DFT results

Calculations on EtCpH adsorbed on Al-terminated NiAl(100) (EtCpH: 1-ethylcyclopentadiene) with detailed balance with unit sticking on RPBE//rev-vdW-DF2 (remark: the same calculation in rev-vdW-DF2 missed its lab check on binding energies) yield a log10 of the rate constant for desorption in s⁻¹ at 200 °C of 5.5, a log10 of the rate constant for desorption in s⁻¹ at 300 °C of 7.9 and a log10 of the rate constant for desorption in s⁻¹ at 400 °C of 9.6.

With detailed balance with unit sticking on optB88-vdW//rev-vdW-DF2, we obtain for CO2 on Al/Cu-terminated θ-CuAl2(101) (remark: the same calculation in rev-vdW-DF2 missed its lab check on binding energies) a log10 of the rate constant for desorption in s⁻¹ at 200 °C of 7.9, a log10 of the rate constant for desorption in s⁻¹ at 300 °C of 9.4 and a log10 of the rate constant for desorption in s⁻¹ at 400 °C of 10.4.

With detailed balance with unit sticking on optB88-vdW//rev-vdW-DF2, we obtain for AlI3 adsorbate on D0₂₃-type ZrAl3(110), Al termination (remark: the same calculation in rev-vdW-DF2 missed its lab check on binding energies; some starts fell apart, so it may be short-lived) a log10 of the rate constant for desorption in s⁻¹ at 200 °C of -8.9, a log10 of the rate constant for desorption in s⁻¹ at 300 °C of -4.4 and a log10 of the rate constant for desorption in s⁻¹ at 400 °C of -1.3.

Calculations on Al(CH3CH(CH2)CH3)2(CH2CHCH2) adsorbed on Al-terminated Ni2Al3(10-11) with detailed balance with unit sticking on optB88-vdW//rev-vdW-DF2 (remark: the same calculation in rev-vdW-DF2 missed its lab check on binding energies; some starts fell apart, so it may be short-lived) yield a log10 of the rate constant for desorption in s⁻¹ at 200 °C of -7.4, a log10 of the rate constant for desorption in s⁻¹ at 300 °C of -2.7 and a log10 of the rate constant for desorption in s⁻¹ at 400 °C of 0.6.

With detailed balance with unit sticking on r2SCAN+rVV10//rev-vdW-DF2, we obtain for surface-bound Al(N(CH3)2)2(Me-amd) on RuAl(110) terminated by both aluminum and ruthenium atoms (Me-amd: N,N'-dimethylacetamidinate) (remark: the same calculation in rev-vdW-DF2 missed its lab check on binding energies; the slab's lower magnetic state isn't used) a log10 of the rate constant for desorption in s⁻¹ at 200 °C of -9.1, a log10 of the rate constant for desorption in s⁻¹ at 300 °C of -3.5 and a log10 of the rate constant for desorption in s⁻¹ at 400 °C of 0.4.